We ran DFT-HSE06 on a (10-10) slab of Mg2BaLi2Si2 (R-3m) (3.9 Å thick layer) and found that its theoretical band gap is 0.00 eV.
When a sheet of SnZr2Hf2S10 (C2/m) (1-layer slab) is calculated with HSE06+D3(BJ), the theoretical band gap is 1.84 eV.
We ran BEEF-vdW on the (001) surface of AgS2 (Pa-3) (12.2 Å film) and found that its theoretical band gap is 0.00 eV.
We ran DFT-r2SCAN on a (001) slab of Ga6Co5 (Immm) (12.0 Å thick layer) and found that its theoretical band gap is 0.00 eV.
We ran SOGGA11 on Sn4Pb4Te5Se3 (Cm) and found that its theoretical band gap is 0.49 eV.
We ran SCAN on Ba3CaZn2N2Sb2 (Pm) and found that its theoretical band gap is 0.52 eV.
We ran BLYP on AuAg4Sn (P-1) and found that its theoretical band gap is 0.00 eV.
We ran DFT-HSE06 on a (101) slab of BiMgBaH (P4/nmm) (8.4 Å thick layer) and found that its theoretical band gap is 1.52 eV.
When HfVSe4 (P21/m) is calculated with HSE06+D3(BJ), the theoretical band gap is 0.00 eV.
We ran DFT-r2SCAN on Hf5TeSe7 (Cm) and found that its theoretical band gap is 0.00 eV.
We ran HLE17 on SbAs3 (Fdd2) and found that its theoretical band gap is 0.00 eV.
When a (110) slab of B19 IrW (10.5 Å thick layer) is calculated with DFT (LDA), the theoretical band gap is 0.00 eV.
When Cu2Pd7 (C2/m) is calculated with DFT-PBEsol, the theoretical band gap is 0.00 eV.
When a (010) slab of GaLa3O (C2/m) (8.7 Å thick layer) is calculated with DFT-HSE06, the theoretical band gap is 0.00 eV.
When Ta2ZrSi2 (P4/mbm) is calculated with DFT-r2SCAN, the theoretical band gap is 0.00 eV.
When a (100) slab of Zn3CaGe2 (C2/m) (7.2 Å thick layer) is calculated with DFT (LDA), the theoretical band gap is 0.00 eV.